Q: What does transition-state theory on rev-vdW-DF2//r²SCAN+rVV10 (no better than guessing on published processes) give for the initial uptake of RuO4 after the inhibitor hexafluoroacetylacetone (enol) (100 Pa; a layer with a one-molecule gap in each cell wherever it stays) on bare Cu(111) versus methylated amorphous SiO2 (a model of SiOCH), with 2.8 Si-CH3 and 1.4 OH per nm² (precursor at 10 Pa) (remark: this method missed its lab check on sticking probabilities; first steps on ideal surfaces, not a film's selectivity; one patch of a glass that a learned potential made; the slab may have a lower form; this approach missed its lab check on selectivity; uptake on Cu(111) may be too high; uptake on SiOCH may be too low)?
A: The log10 of the relative uptake rate on Cu(111) versus SiOCH at 150 °C is 13.8, the log10 of the relative uptake rate on Cu(111) versus SiOCH at 250 °C is 11.9 and the log10 of the relative uptake rate on Cu(111) versus SiOCH at 350 °C is 10.6.